Computed values

At the r²SCAN+D3(BJ) level, the (110) surface of MgW4Ir5 in P4/mmm (7.9 Å film) shows an average DOS within approximately ±0.2 eV of the Fermi level of 0.830 states/eV per atom.

At the PBEsol level, the (110) surface of ZrPdNiSn in F-43m (9.1 Å film) shows an average DOS within approximately ±0.2 eV of the Fermi level of 0.716 states/eV per atom.

According to HSE06, HfRhAs (0 0 1) in Pnma (11.3 Å film) has an average DOS within approximately ±0.2 eV of the Fermi level of 0.234 states/eV per atom.

At the r2SCAN level, Ag2GeTe3 in Imm2 shows an average DOS within approximately ±0.2 eV of the Fermi level of 0.176 states/eV per atom.

According to OFR2, Sr2ZnAl3 (0 1 0) in Cm (11.7 Å film) has an average DOS within approximately ±0.2 eV of the Fermi level of 0.599 states/eV per atom.

At the HSE06 level, the (001) surface of Au2Cu in I4/mmm (17.2 Å film) (remark: doubtful) shows an average DOS within approximately ±0.2 eV of the Fermi level of 0.253 states/eV per atom.

According to HSE06, a (001)-oriented film of CoCr2Te4 (about 12 Å thick (on the ordered crystal's own axes), with Se for the outermost Te) has an average DOS within approximately ±0.2 eV of the Fermi level of 0.244 states/eV per atom, a spin polarization ratio near the Fermi energy of 79.90 % and a max. atomic spin moment m_s of 3.394 Bohr magnetons.

At the r2SCAN level, Li2CdGe (1 1 0) in Fm-3m (9.0 Å film) shows an average DOS within approximately ±0.2 eV of the Fermi level of 0.237 states/eV per atom.

At the MS-PBEl level, MgZnGa (11-20) in P-6m2 (13.0 Å film) shows an average DOS within approximately ±0.2 eV of the Fermi level of 0.388 states/eV per atom.

According to TM, Pd3S2 (10-11) in R32 (17.5 Å film) has an average DOS within approximately ±0.2 eV of the Fermi level of 0.409 states/eV per atom.

At the r2SCAN level, a (010)-oriented film of Ba3IrO6 (about 12 Å thick (on the ordered crystal's own axes), with S for the outermost O) shows an average DOS within approximately ±0.2 eV of the Fermi level of 0.294 states/eV per atom, a spin polarization ratio near the Fermi energy of -99.92 % and a max. atomic spin moment m_s of 1.229 Bohr magnetons.

According to PBEsol, BaSn3 (0001) in P6_3/mmc (5.4 Å film) (remark: doubtful) has an average DOS within approximately ±0.2 eV of the Fermi level of 0.562 states/eV per atom.

According to r²SCAN+rVV10, the (0001) surface of PtNi2Cu3 in R-3m (12.5 Å film) has an average DOS within approximately ±0.2 eV of the Fermi level of 0.613 states/eV per atom and a max. atomic spin moment m_s of 0.751 Bohr magnetons.

According to HSE06+D3(BJ), a sheet of HfTiTe4 in P2/m (1 layer) (remark: doubtful) has an average DOS within approximately ±0.2 eV of the Fermi level of 0.201 states/eV per atom.

At the r²SCAN+D3(BJ) level, Ti2NbGe6 in C222 shows an average DOS within approximately ±0.2 eV of the Fermi level of 0.322 states/eV per atom.

At the r2SCAN level, UCoGe (0 1 0) in Pnma (8.7 Å film) (remark: doubtful) shows an average DOS within approximately ±0.2 eV of the Fermi level of 0.926 states/eV per atom, a spin polarization ratio near the Fermi energy of 34.91 % and a max. atomic spin moment m_s of 2.098 Bohr magnetons.

At the SOGGA level, Bi2SbTe (11-20) in R-3m (11.5 Å film) (remark: doubtful) shows an average DOS within approximately ±0.2 eV of the Fermi level of 0.243 states/eV per atom.

According to HSE06, Ti3TaAl2C2 (11-20) in P3m1 (6.1 Å film) has an average DOS within approximately ±0.2 eV of the Fermi level of 0.375 states/eV per atom.

According to PBEsol, the (1 0 1) face of TaAs2 (tantalum diarsenide) in I4/mmm (9.5 Å film) (remark: doubtful) has an average DOS within approximately ±0.2 eV of the Fermi level of 0.479 states/eV per atom.

According to AM05, Sr2Au3Ga6 (10-10) in P-62m (13.6 Å film) has an average DOS within approximately ±0.2 eV of the Fermi level of 0.374 states/eV per atom.

At the optB88-vdW level, Ta8Ni (1 1 0) in I4/mmm (20.2 Å film) shows an average DOS within approximately ±0.2 eV of the Fermi level of 1.006 states/eV per atom.

According to r2SCAN, a (101)-oriented film of Nb2Co (about 10 Å thick) has an average DOS within approximately ±0.2 eV of the Fermi level of 1.048 states/eV per atom.

At the r²SCAN+SOC level, V2WMo2 (0001) in R-3m (4.4 Å film) shows an average DOS within approximately ±0.2 eV of the Fermi level of 1.063 states/eV per atom.

At the PBEsol level, La2YSc (11-20) in R3m (7.0 Å film) shows an average DOS within approximately ±0.2 eV of the Fermi level of 1.586 states/eV per atom.